FePd2Cu [I4/mmm] was studied in EAM (force field), where its softest optical mode frequency at q = 0 (negative if unstable) equals 128.7 cm⁻¹.

Within PET-MAD-S 1.6 (machine-learned potential), AsF₅Fr₂O [I4mm] is found to have a softest optical mode frequency at q = 0 (negative if unstable) of 37.32 cm⁻¹.

Within GGA-PBEsol, Hf₂N₂Se [P6₃/mmc] is found to have a softest optical mode frequency at q = 0 (negative if unstable) of 53.19 cm⁻¹.

AuBaMg₂Si [I4mm] was studied in GGA-PBEsol, where its softest optical mode frequency at q = 0 (negative if unstable) equals 83.48 cm⁻¹.

Cs2SrZn2S4 [C2/m] was studied in GGA-PBEsol, where its softest optical mode frequency at q = 0 (negative if unstable) equals 45.43 cm⁻¹.

Ag₂Pd₅Sc [I4/mmm] was studied in GGA-PBEsol, where its softest optical mode frequency at q = 0 (negative if unstable) equals 101.5 cm⁻¹.

Ag₃Pt₂Sc₃ [P6̄2m] was studied in SevenNet-l3i5 (machine-learned potential), where its softest optical mode frequency at q = 0 (negative if unstable) equals 55.44 cm⁻¹.

Co₃IrNi₂ [P3m1] was studied in GGA-PBEsol, where its softest optical mode frequency at q = 0 (negative if unstable) equals 70.90 cm⁻¹.

Within PET-OMat-S (machine-learned potential), AgAl₃Mn₂ [P4/mmm] is found to have a softest optical mode frequency at q = 0 (negative if unstable) of 66.39 cm⁻¹.

CsGaBiH [P3m1] was studied in MACE-MPA-0 (machine-learned potential), where its softest optical mode frequency at q = 0 (negative if unstable) equals 52.61 cm⁻¹.

Au₂Ca₂Zn [P4/mbm] was studied in GGA-PBEsol, where its softest optical mode frequency at q = 0 (negative if unstable) equals 20.91 cm⁻¹.

Within MACE-MPA-0 (machine-learned potential), Co₂SiZn [Fm3̄m] is found to have a softest optical mode frequency at q = 0 (negative if unstable) of 221.2 cm⁻¹.